DFT results

Compound & Symmetry & Theory & E$_{g}$ (r2SCAN+SOC) [eV] \\
\hline
AgAuS2 & P21/c & r²SCAN + SOC & 0.34 \\